Calculated properties

At the transition-state theory on r2SCAN+rVV10 (no better than guessing on published processes) level, the initial uptake of tricarbonyl(trimethylenemethane)ruthenium after the inhibitor aniline (100 Pa; a full layer wherever it stays) on bare Ru(0001) versus amorphous Si2N2O with 1.7 NH2, 3.4 OH and 3.4 NH per nm² (P_prec = 10 Pa) (remark: this method missed its lab check on sticking probabilities; first steps on ideal surfaces, not a film's selectivity; one patch of a glass that a learned potential made; the limits are for a further step that takes 1 s or no time; the slab has a lower form; this approach missed its lab check on selectivity; uptake on Ru(0001) may be too high) shows a lower limit of log_10[R_uptake(Ru(0001))/R_uptake(Si2N2O)] at 150 °C of 9.1, a lower limit of log_10[R_uptake(Ru(0001))/R_uptake(Si2N2O)] at 250 °C of 8.3, a lower limit of log_10[R_uptake(Ru(0001))/R_uptake(Si2N2O)] at 350 °C of 7.7, an upper limit of log10(R_Ru(0001)/R_Si2N2O) for uptake at 150 °C of 12.5, an upper limit of log10(R_Ru(0001)/R_Si2N2O) for uptake at 250 °C of 13.6 and an upper limit of log10(R_Ru(0001)/R_Si2N2O) for uptake at 350 °C of 12.3.